Computed values

r2SCAN+U gives Cr(SeO4)F [No. 15] a maximum on-site magnetic moment of 2.40 Bohr magnetons, a saturation magnetic polarisation Js of 0.00 T and an E(lowest non-FM order) − E(FM) of -6 meV per magnetic atom.